1. Ru(C₆H₆)(chd)/HCOOH thermal ALD process for Ru on Ru(101̄1), doses: 10 Pa for 2 s then 100 Pa for 10 s, with 5 s purges, chd: 1,3-cyclohexadiene: a mean-field microkinetic model on r2SCAN+rVV10//rev-vdW-DF2 (worse than guessing on published processes) (remark: this model missed its lab check; the model has no sink for the precursor's carbon, so any that stays limits growth; no sign that the precursor is stable) highest temperature of the ALD window (scanned from 50 to 400 °C) 400 °C
2. thermal ALD of Ir on Ir(211) using Ir(hfac)(CO)₂ followed by H₂, doses: 10 Pa for 2 s then 100 Pa for 10 s, with 5 s purges, hfac: hexafluoroacetylacetonate: a mean-field microkinetic model on optB88-vdW//rev-vdW-DF2 (worse than guessing on published processes) (remark: this model missed its lab check; every site acts as a step edge in the model; the precursor already loosens a ligand as it lands; the model has no sink for the precursor's carbon, so any that stays limits growth; no sign that the precursor is stable; the window has gaps) highest temperature of the ALD window (scanned from 50 to 400 °C) 400 °C
3. plasma-free ALD of Rh onto Rh(111) from (η5-MeC5H4)Rh(η4-1,3-C6H8), O₂ and CH₃OH, dosed in that order, doses: 10 Pa for 2 s then 100 Pa for 10 s then 100 Pa for 10 s, with 5 s purges, chd: 1,3-cyclohexadiene: a mean-field microkinetic model on rev-vdW-DF2 (worse than guessing on published processes) (remark: this model missed its lab check; the model has no sink for the precursor's carbon, so any that stays limits growth; no sign that the precursor is stable; the precursor may go on decomposing, so the real window may end far lower; the film may be impure) highest temperature of the ALD window (scanned from 50 to 400 °C) 400 °C